Calculated properties

Formula & System & Theory & Bader charge on Sc for defect charge state q = 0 [e] \\
\hline
wurtzite indium mononitride & Sc$_{In}$ defect & DFT-r2SCAN & 1.92 \\